Simulation summary

YAgZrS4 (space group Imma); HISS; computed smallest direct gap 1.885 eV
thortveitite-type Sc2Ge2O7 (space group C2/m), -1.5% biaxial strain in the (100) plane; DFT (r2SCAN); computed smallest direct gap 5.227 eV